crystal  space group  method  result
Ti2CoSe4  C2/m, No. 12  r2SCAN  net spin moment 0.00 μ_B/atom
RuMn  Pm-3m, No. 221  r2SCAN  net spin moment 1.57 μ_B/atom
WSn2O4  Pnc2, No. 30  r2SCAN+rVV10  volume per atom 15.7 Å^3/atom
AlN9  R-3, No. 148  r2SCAN  formation energy per atom 0.23 eV atom⁻¹